First-principles data

Compound; Functional; Remark; Result
gas-phase protolysis MoH2Cp2 + N2H4 → MoH(NH2NH)Cp2 + H2; ωB97X-D3(BJ); -; "Mo-N distance (new bond in the first product) 2.04 Å; Mo-N Mayer bond order (new bond in the first product) 1.01; Hirshfeld charge on the Mo in the first product 0.47 e; H-H distance (new bond in the second product) 0.76 Å; H-H Mayer bond order (new bond in the second product) 1.00"
the gas-phase reaction CoCl2(NHMe2) → CoCl2 + HNMe2; a collision-limit estimate on PBE0-D3(BJ); not checked against measurements; "log10 of an upper bound on the high-pressure rate constant in s⁻¹ (200 °C) 3.7; log10 of an upper bound on the high-pressure rate constant in s⁻¹ (300 °C) 6.1; log10 of an upper bound on the high-pressure rate constant in s⁻¹ (400 °C) 7.8"